{"compound": "KI", "space_group": "Fm-3m", "measured": "band gap 6.2 eV (B1 (NaCl-type))", "method": "HSE06 hybrid DFT", "theoretical band gap [eV]": 5.03}
{"compound": "NaZnBi", "space_group": "P4/nmm", "method": "r2SCAN+rVV10", "theoretical band gap [eV]": 0.00}
{"compound": "NaBeAsO4", "space_group": "Pc", "method": "DD-r2SCANH with spin-orbit coupling", "theoretical band gap [eV]": 8.80}
{"compound": "CaBi2SeS3", "space_group": "R3m", "method": "DD-r2SCANH with spin-orbit coupling", "theoretical band gap [eV]": 0.90}
{"compound": "MgHSCl", "space_group": "P63mc", "method": "HSE06 hybrid DFT", "theoretical band gap [eV]": 4.82}
{"compound": "CsMnPO4", "space_group": "Pna21", "method": "HSE06 hybrid DFT", "theoretical band gap [eV]": 5.02}
{"compound": "CsAl(SO₄)₂", "space_group": "P-3", "method": "r2SCAN meta-GGA", "theoretical band gap [eV]": 6.68}
{"compound": "GaSb", "measured": "band gap 0.73 eV (zincblende, 300 K)", "method": "HSEsol", "theoretical band gap [eV]": 0.89}
{"compound": "Ba₂LuBiO₆", "space_group": "R-3", "method": "HSE06 hybrid DFT", "theoretical band gap [eV]": 3.57}
{"compound": "Cs₂NaTlF₆", "space_group": "Fm-3m", "method": "HSE06 hybrid DFT", "theoretical band gap [eV]": 5.70}
{"compound": "RbSb", "space_group": "P2₁2₁2₁", "measured": "band gap 0.88 eV", "method": "HSE06 hybrid DFT", "theoretical band gap [eV]": 1.09}
{"compound": "Rb2RuTaO6", "space_group": "Imma", "method": "r2SCAN+rVV10", "theoretical band gap [eV]": 0.84}